{"formula": "niobium trialuminide", "sg": "No. 139", "case": "D022 structure, in tension along [111], other stresses relaxed", "xc": "r2SCAN", "remark": "past the first instability in r2SCAN", "interatomic distance of the most elongated Nb-Al neighbor pair at 15% strain in tension [Å]": 3.221, "interatomic distance of the most elongated Nb-Al neighbor pair at 17.5% strain in tension [Å]": 3.279, "interatomic distance of the most elongated Nb-Al neighbor pair at 20% strain in tension [Å]": 3.336, "interatomic distance of the most elongated Nb-Al neighbor pair at 22.5% strain in tension [Å]": 3.394, "interatomic distance of the most elongated Nb-Al neighbor pair at 25% strain in tension [Å]": 3.451, "interatomic distance of the most elongated Nb-Al neighbor pair at 27.5% strain in tension [Å]": 3.510}